Computed values

HgCd3O4 (Pmn21)
functional: r²SCAN
first-stage gravimetric O2 release capacity: 2.7 %